Computed values

(2×1) dimer reconstruction of silicon (100) bearing one chemisorbed hydrogen atom on each dimer atom, reaction Si-H* + P(NMe2)3 → Si-P(NMe2)2* + HNMe2 (ligand exchange on a hydrogen-ended surface), 1.18 nm² cell; HSE06-D3(BJ)//r2SCAN+rVV10 with a ωB97M-V cluster correction (remark: not checked against measurements); adsorption energy prior to reaction (negative values indicate binding) -0.57 eV; E_rxn (non-interacting reactants to non-interacting products) -0.35 eV